[HSEsol+SOC] tetragonal Sn2Ru (I4/mcm), W_Sn center, dopant: W, 25%: near-Fermi-level density of states (DOS, window half-width ≈ 0.4 eV) = 0.414 states/eV per atom
[TASK] monoclinic PuK2Cl6 (110) (C2/m), 11.7 Å slab: magnetic moment = 0.4 μB per atom
[HSE06 hybrid DFT] monoclinic AlCuSSe (Cc): calculated smallest valence-to-conduction band gap at the same k-point = 2.675 eV, mh* (harmonic average over directions) = 0.554 m0
[GGA-PBEsol] orthorhombic AgKCsSb (110) (Ama2), 10.2 Å slab: calculated Eg = 0.7 eV
[HLE17] monoclinic MoWSSe3 (P2/m), Bi_Se center (site 3 of 3), substitution level 1/12: total spin magnetic moment of the cell = 1.002 μ_B, maximum site-projected spin moment = 0.214 μ_B
[HISS] monoclinic BiOsSe (010) (P2_1/c), 12.8 Å slab: calculated Eg = 0.5 eV
[MS-PBEl] trigonal Cu2YLaSi2 (P-3m1): near-Fermi-level density of states (DOS, window half-width ≈ 0.2 eV) = 0.369 states/eV per atom
[r2SCAN+rVV10] SrCo2Ga3 (Cmcm), Ni substituting for Co, 1 in 8: near-Fermi-level density of states (DOS, window half-width ≈ 0.4 eV) = 0.648 states/eV per atom
[MS0] Na2YTlBr6 (R3), neutral Y-on-Na antisite (site 2 of 2), 40-atom cell: calculated max. energy gap near EF = 3.991 eV, calculated HOMO-LUMO gap = 0.326 eV
[rev-vdW-DF2] Mg6Pd5Sn (C2/m), neutral N interstitial, 24-atom cell: near-Fermi-level density of states (DOS, window half-width ≈ 0.4 eV) = 0.320 states/eV per atom
[HSE06 hybrid DFT] orthorhombic CdCu2SiS4 (Pmn2_1), Pd_Cd center, substitution level 1/4: substitutional energy = 1.9 eV
[sX-LDA] tetragonal SnCdNaKS4 (I-4): electron band mass = 0.28 m0
[r2SCAN meta-GGA] orthorhombic Al6Co5Fe (010) (Cmmm), 12.0 Å slab: ⟨dNN⟩ = 2.422 angstrom, slab thickness between the outermost nuclei = 10.09 angstrom, shortest interatomic contact = 2.390 angstrom
[GGA-PBEsol] MgV4GaC2 (P-6m2): near-Fermi-level density of states (DOS, window half-width ≈ 0.2 eV) = 0.538 states/eV per atom, isotropic shear modulus μ (Hill approximation) = 108.9 GPa, E_Hill = 263.5 GPa, elastic stiffness constant C11 = 319.2 GPa, elastic stiffness constant C12 = 67.91 GPa, elastic stiffness constant C13 = 81.29 GPa
[GGA-PBEsol] hcp Co (P6_3/mmc): near-Fermi-level density of states (DOS, window half-width ≈ 0.4 eV) = 0.989 states/eV per atom, spin polarisation near the Fermi level = -45.49 %, maximum site-projected spin moment = 1.639 μ_B [expt.: ordered moment = 1.72 μB (for Co, 0 K, neutron diffraction)]
[MS-PBEl] scheelite WSrO4 (I4_1/a), Lu_Sr center, dopant: Lu, 25%: total spin magnetic moment of the cell = 1 μ_B
[GGA-PBEsol] rhombohedral Cr3Nb2Si (R-3m), Cr_Nb^{0} center, relative to the pure elements, supercell of 24 atoms: formation energy E_f = 1.4 eV
[vdW-DF2] Y2ZnAl (P4/mmm), neutral Y vacancy, 32-atom cell: near-Fermi-level density of states (DOS, window half-width ≈ 0.4 eV) = 0.742 states/eV per atom
[GGA-PBEsol] Ag7Al3 (P1), neutral Ag vacancy (site 5 of 7), 30-atom cell: near-Fermi-level density of states (DOS, window half-width ≈ 0.4 eV) = 0.286 states/eV per atom
[r2SCAN+SOC] Zr2Si (I4/mcm), La substituting for Zr, 1 in 16: near-Fermi-level density of states (DOS, window half-width ≈ 0.4 eV) = 0.609 states/eV per atom
[r2SCAN meta-GGA] rhombohedral Hf2MgC (11-20) (R3m), 6.5 Å slab: ⟨dNN⟩ = 2.363 angstrom, slab thickness between the outermost nuclei = 4.838 angstrom, shortest interatomic contact = 2.086 angstrom
[BLYP] monoclinic ZnPdLa2 (110) (P2_1/m), 10.6 Å slab: near-Fermi-level density of states (DOS, window half-width ≈ 0.2 eV) = 1.148 states/eV per atom
[SevenNet-0 (machine-learned potential)] monoclinic BaSeP2O8 (C2/m): isotropic shear modulus μ (Hill approximation) = 25.26 GPa, E_Hill = 66.15 GPa, Poisson's ratio νH in the Hill approximation = 0.309, longitudinal sound velocity vl (polycrystalline) = 4.847 km s⁻¹, transverse sound velocity vt of the polycrystalline aggregate = 2.547 km s⁻¹, θD from the mean sound velocity = 348.2 K
[r2SCAN meta-GGA] tetragonal AlFe2Ta (P4/mmm), Si_Al center, substitution level 1/8: unit-cell parameter a = 4.101 angstrom, c lattice constant = 2.998 angstrom, ⟨d⟩ from the doped site to its 8 NNs = 2.503 angstrom, relative change in volume per atom = -0.579 %